Task: estimate the r²SCAN result for NASICON-type SrTi₄(PO₄)₆.
Answer: rms displacement along one axis at 0 K (Sr) 0.055 Å, rms displacement along one axis at 0 K (Ti) 0.039 Å, rms displacement along one axis at 0 K (P) 0.039 Å and rms displacement along one axis at 0 K (O) 0.060 Å

Q: What does r²SCAN give for B2 Bi1 F1 O4 (P3₂, No. 145) (absolute temperature 600 K)?
A: The cubic forces at classical thermal displacements percent of harmonic is 16, the four phonon percent of heat carrying phonons scattering is 17 and the tunnelling percent of conductivity is 39.

Task: estimate the r²SCAN result for Ag1 Ca2 Pd2 (Immm, No. 71).
Answer: resistivity rise at 300 K 0.35 % per K, resistivity at 77 K 1.4 μΩ cm, resistivity of 8nm wire along best of three axes at 300 K 22 μΩ cm, current weighted mean free path at 300 K 25 nm, Drude lifetime at 300 K 30 fs and electronic thermal conductivity by Wiedemann Franz at 300 K 100 W/(m K)

Task: estimate the HSE result for CaLa4Cu6S10 (P-1).
Answer: electronic permittivity 7.10, refractive index 2.66, birefringence 0.089, reflectance below the gap 0.206 and electronic polarisability 66.8 Å³ per formula unit